First-principles data

- Ga2VO4 (Imma): DFT (r2SCAN) minimum gallium–oxygen bond distance d_min 1.86 angstrom, minimum vanadium–oxygen bond distance d_min 2.09 angstrom
- wurtzite-stannite copper zinc silicon selenide, Si_Zn defect: r2SCAN with HSE06 band edges (remark: further charges may be stable) ZPL energy for electron capture by the +1 charge state 0.95 eV, E_rel (e⁻ capture at q = +1) 0.29 eV, Eem (radiative e⁻ capture, initial charge +1) 0.66 eV, emission FWHM at room temperature for electron capture in charge state +1 0.30 eV
- Cr(BF4)2 (C2/c), (110) facet, terminated by F over 3 F, from the bulk band edges: hybrid DFT (HSE06) ionisation energy 8.61 eV
- C18H36La2O18S6 (P-1), (01-1) surface, ending in H (out of CH2) over O, H (out of H2S), half a plane of H, HS (out of H2S), CH (out of CH2) and CO, from the bulk band edges: r2SCAN+rVV10 E_vac − E_CBM 1.46 eV
- ZrRhP (Pnma), Zr migration by the vacancy mechanism, path: the easiest that leads in all three directions: r2SCAN on a learned potential's paths activation energy for migration in all three dimensions 3.57 eV
- In2MoO6 (P42/mnm), Sn on In's site, in the growth that favours it most: r2SCAN with HSE06 band edges (remark: further charges may be stable; Its formation energy is below zero at every Fermi level, so either the crystal takes up this defect in bulk, or a competing phase that would limit it isn't listed) E_f(q = +1, EF = E_VBM) -2.62 eV, E_f(q = 0, EF = E_VBM) -0.64 eV
- α-quartz-type GaAsO4 (P3121), (01-12) surface, ending in O over O: DFT (r2SCAN) ESS − EV (filled surface states) 0.41 eV, mean of the two principal surface stresses (tension positive) -0.4 N/m
- Bi2CuSnS5 (Cmc21), (001) facet, terminated by a half-occupied layer of S over CuSn: DFT (r2SCAN) workfunction 4.69 eV
- diamond cubic Si (Fd-3m), Au on Si's site next to interstitial Na: DFT (r2SCAN) donor level (+/0) above Ev 0.15 eV, acceptor level (0/−) above Ev 0.58 eV, double acceptor level (−/2−) above Ev 0.93 eV
- Pt3GaO8 (R-3m): r2SCAN+rVV10 monolayer work function 7.67 eV, net magnetisation M of the isolated layer 1 μB per formula unit, layer height h from lowest to highest nucleus 1.92 angstrom, relaxation strain of the exfoliated layer -0.4 %, basal spacing of the crystal 4.23 angstrom, closest interlayer contact distance 2.94 angstrom
- MgTiCo4 (F-43m), (110) facet, terminated by a half-occupied layer of Co over MgTiCo2: DFT (r2SCAN) γ_surf 2.23 J/m²
- WNiP (P-62m), (11-21) facet, terminated by 2 P over 2 W and, on the other side, terminated by NiP over W: DFT (r2SCAN) mean surface energy γ 1.71 J/m², average of the principal surface stresses (mean of both faces, tension positive) 2.9 N/m
- LaSeF (lanthanum fluoride selenide) (P63/mmc), (0001) facet, terminated by a half-occupied layer of Se over LaF: DFT (r2SCAN) ESS − EV (filled surface states) 0.45 eV, mean of the two principal surface stresses (tension positive) -0.4 N/m
- Ag2CdSiTe2Se2 (C2), V_Cd defect, at the defect's most favorable μ limit: r2SCAN+rVV10 with HSE06 band edges E_f(q = 0, EF = E_VBM) 1.68 eV, E_f(q = -1, EF = E_VBM) 1.77 eV, E_f(q = -2, EF = E_VBM) 2.15 eV
- tetragonal rutile tin dioxide, N_O defect: hybrid DFT (HSE06) acceptor level (0/−) above Ev 2.48 eV, acceptor level (0/−) below Ec 0.36 eV
- Ti3NiAl2O (Fd-3m), (111) surface, ending in half a plane of Ti over NiO3: DFT (r2SCAN) workfunction 3.16 eV